DFT results

At the SG4 level, AlB2 (No. 191) shows an average volume per atom of 8.4 Å³/atom.